Calculated properties

We ran PBEsol on the band of the bend of OH bonded to Si (mixed with the Si-O stretch of OH bonded to Si; motion of the slab's own bonds; the 2nd highest in wavenumber of 4 such; one mode per cell) at the reacting site before the step O-H* + SiMe2(NMe2)2 → O-SiMe(NMe2)2* + CH4 on amorphous SiO2 with 4.1 OH per nm² (1.5 nm² cell) (remark: not checked against measurements; one small patch, and a learned potential made the glass) and found that its IR intensity per cell with the field normal to the surface is 0.0 km/mol.
When polar orthorhombic (Pca21) Hf0.5Zr0.5O2 with Ce on 6.25% of the cation sites ((001) film at +2% biaxial strain, one quasi-random Hf15Zr15Ce2O64 cell, uniform polarization reversal through the tetragonal structure) is calculated with HSE06 on r²SCAN+rVV10 geometries (remark: not checked against measurements; the tetragonal structure is no minimum here, so the path may pass by others), the barrier height for polarization switching is 52.9 meV per formula unit.
When a Ga atom (bonded to 4 O at 1.82 to 1.87 Å) in underdense amorphous InGaZnO4 of density 4.75 g/cm³ (undefected host, quenched structure no. 2) is calculated with r²SCAN with semicore states (remark: such values missed their lab check; a learned potential made the glass), the quadrupole interaction constant C_Q of the ⁷¹Ga nucleus is 25.4 MHz.
We ran r2SCAN on a Cu-for-Si substitution in sinoite (Si2ON2) and found that its nearest-neighbour Cu–O distance, charge state +1 is 1.79 angstrom, its off-center displacement of Cu (charge state +1) is 0.13 angstrom, its nearest-neighbour Cu–O distance, charge state -1 is 1.83 angstrom, its off-center displacement of Cu (charge state -1) is 0.18 angstrom, its nearest-neighbour Cu–O distance, charge state -2 is 1.85 angstrom and its off-center displacement of Cu (charge state -2) is 0.22 angstrom.
When La on Sc's site in ScAl7N8 (space group Cm) (an ordered alloy) is calculated with r2SCAN, the Bader charge on La for defect charge state q = 0 is 1.78 e.
When an O atom (bonded to 3 Ga; 2.64 Å from the defect) at interstitial H (charge +1; as a hydroxyl; nearest metals Ga at 2.5 Å, Ga at 2.7 Å, In at 2.7 Å, In at 2.7 Å and Ga at 2.8 Å) in amorphous In-Ga oxide (In:Ga = 1:1) is calculated with HSE06 on r²SCAN geometries (remark: such values missed their lab check; a learned potential made the glass), the NQCC C_Q for ¹⁷O is 6.10 MHz.
When a Zn-for-In substitution in InAl7N8 (space group Cm) (ordered phase of the alloy) is calculated with r²SCAN with HSE06 band edges + a polaron self-interaction correction (remark: the host's gap may be too narrow; this method missed its lab check), the (0/−) defect level above the top of the valence band is 1.21 eV and the (0/−) defect level below the bottom of the conduction band is 3.32 eV.
We ran r²SCAN+rVV10 on the reaction AsH3(g) → AsH2* + H* (dissociative adsorption) at the two atoms of one dimer (bare Si and bare Si) on otherwise H-covered Si(001) with a (2×1) reconstruction (periodic surface cell, 2.36 nm²) (remark: not checked against measurements) and found that its energy of adsorption before reaction, with negative values for bound states is -0.81 eV and its energy change on going from the separated reactants to the product is -2.63 eV.
We ran PBEsol on wurtzite GaN with 8.33% Y on the cation sublattice ((0001) film with εxx = εyy = -2% in the film plane, one Ga44Y4N48 SQS supercell, all dipoles reversed together via the layered hexagonal structure) (remark: the same calculation in r2SCAN+rVV10 missed its lab check; real films switch at far lower fields) and found that its intrinsic coercive field for forward switching, from the steepest slope of the energy path is 47.3 MV/cm and its ideal coercive field from the steepest point of the switching energy profile, backward is 47.1 MV/cm.
We ran r2SCAN on N on O's site in amorphous In-Ga-Zn oxide (In:Ga:Zn = 2:1:3) (at an O site originally bonded to In at 2.05 Å, Zn at 2.16 Å, In at 2.28 Å, In at 2.29 Å) (remark: a learned potential made the glass; not checked against measurements, and a related check on crystals missed; a single hole may be bound too weakly; one site in one model) and found that its correlation energy U including structural relaxation is 0.03 eV.
When interstitial H near SiO2 on polar GaN faces (2.4 Å into amorphous SiO2 from interface 2, N face (000-1) of GaN against SiO2, bonded to 1 O at charge +1 and to 1 Ga at charge -1) is calculated with HISS (remark: one site in one model; its depth differs with its charge; the same calculation in HSE06 missed its lab check), the Fermi level position above the GaN VBM where the stable charge state changes between +1 and -1 is 3.50 eV.
When a Cl atom (bonded to Hf) of intact adsorbed HfCl4 on clean m-ZrO2(-111) (areal coverage of 0.75 per square nanometer) is calculated with PBEsol ΔSCF on r²SCAN+rVV10 geometries (remark: its lab check passed, but had no case like this; partly dissociated, with a bond stretched by over 18%), the binding energy Eb of the chlorine 2p3/2 level with respect to the vacuum level of the surface without adsorbates (calibrated to one measured line) is 203.65 eV.
We ran B2GP-PLYP-D3(BJ)//ωB97X-D3(BJ) on dissociative electron attachment to gas-phase AlH(OH) yielding H⁻ and Al(OH) (remark: not checked against measurements) and found that its minimum energy thermochemically required for the reaction at 0 K is 0.94 eV.
We ran r2SCAN on an In atom (bonded to 5 O at 2.05 to 2.57 Å) in a-InZnO (In:Zn = 1:1) (undefected host, quenched structure no. 2) (remark: such values missed their lab check, which had only other elements; a learned potential made the glass) and found that its indium-115 quadrupolar coupling C_Q is 232 MHz and its quadrupolar asymmetry parameter ηQ is 0.85.
We ran r2SCAN on a N self-interstitial in beta-Si3N4 (space group P6_3/m) (energetically preferred configuration in each charge state) (remark: not checked against measurements) and found that its defect relaxation volume in charge state -1 at EF = E_VBM is 7.5 Å^3, its relaxation volume for q = -1, EF at the CBM is 5.2 Å^3, its slope of defect formation energy vs. (001) biaxial tensile strain, charge state -1, Fermi level at VBM is -174 meV/%, its strain sensitivity of the defect formation energy under [100] uniaxial tensile stress, signed minimum over orientations (q = -1, Fermi level at VBM) is -202 meV/% and its maximum strain derivative of the defect formation energy over orientations, uniaxial tension along [100], charge state -1, Fermi level at the VBM is 59 meV/%.
We ran LAK on r²SCAN geometries on an O atom (of a hydroxyl; neighbours Ga at 1.91 Å (which has 5 O), In at 2.32 Å (6 O); H at 0.973 Å; 0.97 Å from the defect) at interstitial H (charge +1; as a hydroxyl; nearest metals Ga at 2.4 Å, In at 2.7 Å, Ga at 2.8 Å, Ga at 3.0 Å and In at 3.2 Å) in amorphous In-Ga oxide (In:Ga = 2:1) (remark: such values missed their lab check; a learned potential made the glass) and found that its NQCC C_Q for ¹⁷O is 7.21 MHz and its quadrupolar asymmetry parameter ηQ is 0.76.
We ran HSE06 on r²SCAN geometries on an O atom (bonded to 2 In and 1 Ga; to 2 In, 1 Ga and 1 Zn without the defect; 3.48 Å from the defect) at an O vacancy (charge +2; the missing O was bonded to 1 In, 1 Ga and 2 Zn; nearest metals Zn at 2.0 Å, Zn at 2.3 Å, In at 2.6 Å, Ga at 2.6 Å and In at 3.3 Å) in amorphous In-Ga-Zn oxide (In:Ga:Zn = 3:1:2) (remark: such values missed their lab check; a learned potential made the glass) and found that its NQCC C_Q for ¹⁷O is 5.20 MHz.
When the first intermediate in the aqueous cleavage of the Si-N bond of Si(NH2)3-N(CH3)SiH3 (a cluster model of SiCN) by H3PO4 (3 further explicit waters, etchant at 1 mol/L, associative path; at this point: adduct) is calculated with ωB97M-V/SMD//B3LYP-D4, the bond order (Wiberg) of the Si–N linkage to the departing fragment is 0.73, the IAO net charge q(Si) of the central atom is 1.74 e, the IAO partial charge of the leaving nitrogen atom is -1.02 e and the Si-O WBO (newly formed bond) is 0.67.
We ran LDA on GaN:Zn,O (rock salt, Zn cation fraction 4.17%, O anion fraction 4.17%) (unstressed, disorder represented by a single Ga46Zn2N46O2 quasirandom cell) (remark: the same calculation in r2SCAN+rVV10 missed its lab check) and found that its relative energy (wurtzite phase = 0) is 839.1 meV per formula unit.
We ran r²SCAN+rVV10 on r²SCAN geometries on an Ge atom inserted into amorphous SiO2 (charge: 0, configurational average over supercells) (remark: not checked against measurements; a learned potential made the glass; an electronic state is unsure) and found that its overall barrier to travel 10 Å from the most stable position is 1.95 eV.
When CCCHCO adsorbed on Si-terminated CoSi2(111) is calculated with rev-vdW-DF2, the q_Bader(ads) is -1.79 e, the Δφ on adsorption at 1.12 nm² per adsorbate is -0.18 eV and the highest harmonic wavenumber of the adsorbate is 3044 cm⁻¹.
When surface decomposition of CNH* to CN* + H* on the Al termination of Al3Ta(110) is calculated with RPBE//rev-vdW-DF2, the activation barrier relative to the adsorbed reactant is 1.08 eV.
We ran ωB97X-D3(BJ) on gaseous SiCl(OH)2 (name: chlorodihydroxosilicon) and found that its Hirshfeld charge q(Si) is 0.38 e, its Hirshfeld charge q(Cl) is -0.15 e, its Hirshfeld charge per hydroxo ligand is -0.11 e, its unpaired spin population on silicon from Hirshfeld analysis is 0.69, its unpaired spin population on chlorine from Hirshfeld analysis is 0.13 and its Hirshfeld spin population on each OH ligand is 0.09.
When CH3CH(CH)NC(CH3)NCH(CH)CH3(ads) → CH3CH(C)NC(CH3)NCH(CH)CH3(ads) + H(ads) on the Co(0001) surface is calculated with r²SCAN+rVV10//rev-vdW-DF2 (remark: not checked against measurements; its magnetic state may differ from rev-vdW-DF2's), the surface reaction energy ΔE, each adsorbate in its own cell is 0.47 eV.